{"compound": "wurtzite aluminium nitride", "system": "pair made of a Ga substitutional on Al and a Ti substitutional on Al, charge 0, spin 1/2, about C1 symmetry, nucleus: Al with 4 N at 1.87 to 1.89 Å, 3.19 Å from the atom with the most spin", "method": "DD-PBE0 on HSE06 geometries", "aluminum-27 nuclear quadrupole coupling eQV_zz/h [MHz]": 1.89, "∫(ρ↑ − ρ↓) dV over the atom's Voronoi cell [electrons]": 0.004}